DFT results

sapphire (Al$_{2}$O$_{3}$), Si–Zn complex ($\mathrm{Si_{Al}}$–$\mathrm{Zn_{Al}}$), charge -1, spin 1/2, about C1 symmetry, nucleus: O with 3 Al at 1.80 to 1.92 Å, 2.32 Å from the atom with the most spin by PBEsol on HSE06 geometries (remark: this charge is never the stable one) => isotropic ¹⁷O hyperfine coupling a -91.5 MHz, axial ¹⁷O hyperfine coupling b (A∥ = a + 2b) -10.1 MHz, quadrupole coupling eQVzz/h of ¹⁷O 2.36 MHz, net spin on the atom (in its Voronoi cell) 0.079 electrons
baddeleyite-type HfO$_{2}$, W–H complex ($\mathrm{W_{Hf}}$–$\mathrm{H_{i}}$), charge -1, spin 1, about C1 symmetry, nucleus: O with 2 Hf at 2.02 to 2.10 Å, 1 W at 2.04 Å and 1 H at 2.13 Å, 2.04 Å from the atom with the most spin by PBEsol on HSE06 geometries => isotropic ¹⁷O hyperfine coupling a 2.06 MHz, axial ¹⁷O hyperfine coupling b (A∥ = a + 2b) -2.43 MHz, quadrupole coupling eQVzz/h of ¹⁷O -2.89 MHz, net spin on the atom (in its Voronoi cell) 0.063 electrons